With vdW-DF3-opt2, we obtain for KTlGe$_2$H$_6$ [Pm] (remark: doubtful) a hole conductivity effective mass (directional harmonic mean) of 0.760 m_e.
With GAM, we obtain for Ge$_6$H$_{16}$O$_4$P$_2$ [P$\bar{1}$] a hole conductivity effective mass (directional harmonic mean) of 1.559 m_e.
Calculations on W2S3Se [Cm] (-1.2% biaxial strain in the (100) plane) with GFN1-xTB (tight binding) (remark: doubtful: it relaxed to a cell whose proportions differ from the given one's by over 8%) yield a hole conductivity effective mass (directional harmonic mean) of 0.693 m_e, a total energy per atom referenced to zero strain of 3.678 meV atom⁻¹ and an average in-plane stress (tensile positive) of -2.893 GPa.
Calculations on carbon dioxide [C2/c] (under an applied pressure of 6 GPa) with rVV10 yield a hole conductivity effective mass (directional harmonic mean) of 2.439 m_e.
Calculations on C$_4$HN$_5$ [P2$_1$/c] (+1% strain applied along the [100] axis) with r²SCAN+D3(BJ)-ATM yield a hole conductivity effective mass (directional harmonic mean) of 5.859 m_e, a total energy per atom referenced to zero strain of 0.041 meV atom⁻¹ and a uniaxial normal stress (compression negative) of 0.118 GPa.
With DFT-LDA, we obtain for BeTe [F-43m] (+0.8% biaxial strain in the (111) plane) a hole conductivity effective mass (directional harmonic mean) of 0.293 m_e.
With DFT-LDA, we obtain for ZnSc2SnO6 [R3] (on the lattice of ZnIn2SnO6) a hole conductivity effective mass (directional harmonic mean) of 1.824 m_e.
With rVV10, we obtain for ordered Bi2S0.5Se0.5Te2 [No. 8] a hole conductivity effective mass (directional harmonic mean) of 0.164 m_e.